SnTiHf₂O₈ in Immm, neutral titanium-on-hafnium antisite, 24 atoms per supercell | PBEsol | mean outward shift of the defect site's first shell of neighbours -0.069 Å | largest shift of a host atom 0.097 Å